{"compound": "L12 TiRh3(111) surface", "system": "film thickness 8.8 Å", "method": "HSE06 hybrid DFT", "WF [eV]": 4.61}
{"compound": "Ca5Ga(110) surface", "space_group": "P4/mmm", "system": "film thickness 7.9 Å", "method": "vdW-DF3-opt2", "WF [eV]": 3.06}
{"compound": "La6CSb2", "system": "slab model of the (111) surface, thickness t ≈ 12 Å (ordered-cell indices), Y substitution at the outermost La sites", "method": "GGA-PBEsol", "WF [eV]": 3.49}
{"compound": "Fe2Ge", "system": "slab model of the (110) surface, with a thickness of about 11 Å", "method": "HSE06 hybrid DFT", "WF [eV]": 4.27}